{"compound": "*C2H6 → *C2H5 + *H over Ru(0001)", "method": "rev-vdW-DF2", "remark": "not checked against measurements", "energy change of the surface reaction, each species adsorbed on its own [eV]": -0.32}
{"compound": "amorphous HfO2 with 6.7 OH per nm²", "system": "reaction O-H* + Hf(MeCp)2Me(OMe) → O-Hf(MeCp)2(OMe)* + CH4 (Hf(MeCp)2Me(OMe) = methoxo(methyl)bis(methylcyclopentadienyl)hafnium) at a full inhibitor layer of acetic acid (bound by AcOH + OH* → C2H3O2* + H2O; 6.7 per nm²), less one molecule per cell,, 1.19 nm² cell", "method": "optB88-vdW//r2SCAN+rVV10", "remark": "not checked against measurements; a surface atom is drawn up, over an unknown barrier; one patch of a glass that a learned potential made", "energy change of reaction from isolated reactants to adsorbed products [eV]": -1.81, "reaction energy including product desorption, relative to the separated reactants [eV]": -1.57}
{"compound": "Si(100)-(2×1), with one OH and one H on each dimer, and every OH on the same side of the row", "system": "reaction O-H* + SiMe3(NMe2) → O-SiMe3* + HNMe2 (SiMe3(NMe2) = (dimethylamino)trimethylsilane), 1.18 nm² cell", "method": "optB88-vdW//r2SCAN+rVV10", "remark": "not checked against measurements", "energy change of reaction from isolated reactants to adsorbed products [eV]": -1.44, "reaction energy including product desorption, relative to the separated reactants [eV]": -1.02, "desorption energy of the gaseous by-product [eV]": 0.42}
{"compound": "reaction Ir(MeCp)(cod)* → Ir(cod)* + (MeCp)* on Ir(111)", "system": "cod: 1,5-cyclooctadiene", "method": "optB88-vdW//rev-vdW-DF2", "remark": "this method puts whole depositions too far uphill", "energy change of the surface reaction, each species adsorbed on its own [eV]": -2.74}
{"compound": "surface reaction CH2CC_ads → CHCC_ads + H_ads on NiAl(110), Al/Ni termination", "method": "r2SCAN+rVV10//rev-vdW-DF2", "remark": "not checked against measurements", "energy change of the surface reaction, each species adsorbed on its own [eV]": 0.28}
{"compound": "elementary step NH2(ads) + O(ads) → NH(ads) + OH(ads) on tetragonal MoSi2(112) with Si termination", "method": "rev-vdW-DF2", "remark": "not checked against measurements", "energy change of the surface reaction, each species adsorbed on its own [eV]": -0.05}
{"compound": "bare Mo(110)", "system": "reaction SiH3(NiPr2) → SiH2(NiPr2)* + H* (SiH3(NiPr2) = (diisopropylamino)silane), 1.12 nm² cell", "method": "optB88-vdW//r2SCAN+rVV10", "remark": "not checked against measurements", "energy change of reaction from isolated reactants to adsorbed products [eV]": -3.20}
{"compound": "the reaction NbBr2* → NbBr* + Br* on Si-terminated NbSi2(10-12)", "method": "RPBE//rev-vdW-DF2", "remark": "this method puts whole depositions too far uphill; the surface itself rearranges", "energy change of the surface reaction, each species adsorbed on its own [eV]": -0.54}
{"compound": "methylated amorphous SiO2 as a model for SiOCH, with 2.8 Si–CH3 nm⁻² and 1.4 OH nm⁻²", "system": "reaction O-H* + HfCp(NMe2)3 → O-Hf(NMe2)3* + CpH (HfCp(NMe2)3 = (cyclopentadienyl)tris(dimethylamido)hafnium), 1.45 nm² cell", "method": "ωB97M-V//r2SCAN+rVV10", "remark": "not checked against measurements; one patch of a glass that a learned potential made; the slab may have a lower form", "reaction energy including product desorption, relative to the separated reactants [eV]": -0.74}
{"compound": "bare W(110) surface", "system": "reaction HfCpCl3 → Hf(C5H5)Cl2* + Cl* (HfCpCl3 = trichloro(cyclopentadienyl)hafnium), 1.13 nm² cell", "method": "optB88-vdW//r2SCAN+rVV10", "remark": "not checked against measurements", "energy change of reaction from isolated reactants to adsorbed products [eV]": -2.82}
{"compound": "zinc-blende ZnS(110), with one H2S for each top Zn, a third of them split into SH and H", "system": "etch step *Zn + *SH + HBr(g) → *Zn-Br + H2S(g) (HBr turning SH into H2S), 1.22 nm² cell", "method": "ωB97M-V//r2SCAN+rVV10", "remark": "not checked against measurements; the product is barely a minimum; the reference surface relaxed to a lower form", "reaction energy before product desorption, relative to the separated reactants [eV]": -0.08}
{"compound": "AlH(N(CH3)2)* → Al(N(CH3)2)* + H* on the Al/Rh-terminated RhAl(110) surface", "method": "optB88-vdW//rev-vdW-DF2", "remark": "this method puts whole depositions too far uphill", "energy change of the surface reaction, each species adsorbed on its own [eV]": -0.08}
{"compound": "conversion of adsorbed CH3C(O)NCH2 and adsorbed oxygen into adsorbed CH3C(O)NCH and adsorbed OH on Ni(111)", "method": "optB88-vdW//rev-vdW-DF2", "remark": "not checked against measurements", "energy change of the surface reaction, each species adsorbed on its own [eV]": 0.34}
{"compound": "reaction Ti(N(CH3)2)2Cp(NH)* → Ti(N(CH3)2)2CpN* + H* on N/Ti-terminated TiN(100)", "method": "RPBE//rev-vdW-DF2", "remark": "this method puts whole depositions too far uphill", "energy change of the surface reaction, each species adsorbed on its own [eV]": 0.77}
{"compound": "CH2NH(ads) → CH2N(ads) + H(ads) on C54-TiSi2(131) (Si/Ti termination, a < b < c)", "method": "optB88-vdW//rev-vdW-DF2", "remark": "not checked against measurements", "energy change of the surface reaction, each species adsorbed on its own [eV]": -0.26}
{"compound": "clean In2O3(111) slab with the bixbyite structure", "system": "ligand transfer O* + SF4 → O-SF3* + F*, which hands F to a top In atom (originally bonded to 5 O), 1.78 nm² cell", "method": "ωB97M-V//r2SCAN+rVV10", "remark": "not checked against measurements; other bonds change too; the ligand ends on another atom", "reaction energy relative to the separated reactants [eV]": -2.72}
{"compound": "the reaction Si2H6* → SiH3SiH2* + H* on Si-terminated CoSi2(111) precovered with 16.1 Si per nm²", "system": "1.12 nm² cell", "method": "RPBE//rev-vdW-DF2", "remark": "not checked against measurements", "energy change of the surface reaction, each species adsorbed on its own [eV]": -0.88}
{"compound": "the reaction Al(C2H5)3Cl* → Al(C2H5)2Cl* + C2H5* on Al-terminated Al3Ta(110)", "method": "rev-vdW-DF2", "remark": "this method puts whole depositions too far uphill", "energy change of the surface reaction, each species adsorbed on its own [eV]": -0.63}
{"compound": "bare Cu(111)", "system": "reaction CF3COOH → O2CCF3* + H*, 0.88 nm² cell", "method": "optB88-vdW//r2SCAN+rVV10", "remark": "not checked against measurements", "energy change of reaction from isolated reactants to adsorbed products [eV]": -0.90}
{"compound": "Rh(111) with 1.0×10¹⁴ cm⁻² O adsorbed on the terrace", "system": "etch step *Rh + *O → RhO(g) (the Rh is an adatom, and takes O from the terrace), 0.99 nm² cell", "method": "RPBE//r2SCAN+rVV10", "remark": "not checked against measurements; its electronic state is in doubt; r2SCAN+rVV10's magnetism here may be an artefact", "ΔEr for forming the adsorbed products, before they desorb [eV]": 0.21}
{"compound": "the reaction BH2OC(CH3)(CHC(CH3)(O))* → BHOC(CH3)(CHC(CH3)(O))* + H* on Co(0001)", "method": "r2SCAN+rVV10//rev-vdW-DF2", "remark": "not checked against measurements", "energy change of the surface reaction, each species adsorbed on its own [eV]": -0.15}
{"compound": "CH2OH(a) → HCHO(a) + H(a) on the Si-terminated (111) face of NiSi2", "method": "r2SCAN+rVV10//rev-vdW-DF2", "remark": "not checked against measurements", "energy change of the surface reaction, each species adsorbed on its own [eV]": -0.24}
{"compound": "wurtzite CoO(0001) with 5.7 bridging OH per nm² (a model of native cobalt oxide)", "system": "reaction [C2H3O2]* + Ru(tmm)(CO)3 → [C2H3O2]Ru(tmm)(CO)2* + CO (Ru(tmm)(CO)3 = tricarbonyl(trimethylenemethane)ruthenium) at a full inhibitor layer of acetic acid (bound by AcOH + OH* → C2H3O2* + H2O; 5.7 per nm²), 1.40 nm² cell", "method": "r2SCAN+rVV10", "remark": "not checked against measurements", "energy change of reaction from isolated reactants to adsorbed products [eV]": 1.22, "reaction energy including product desorption, relative to the separated reactants [eV]": 1.35}
{"compound": "clean Si(001)-(2×1) apart from the reaction site", "system": "reaction CH3* + H* → CH4(g) (recombinative desorption) at neighbouring atoms of two dimers in one row (Ge-CH3 and Ge-H), 2.36 nm² cell", "method": "HSE06-D3(BJ)//r2SCAN+rVV10", "remark": "not checked against measurements; the reference surface relaxed to a lower form", "reaction energy to the separated products [eV]": 0.81, "reaction energy, final state = products on the surface before desorption [eV]": 0.58, "desorption energy of the gaseous product [eV]": 0.23}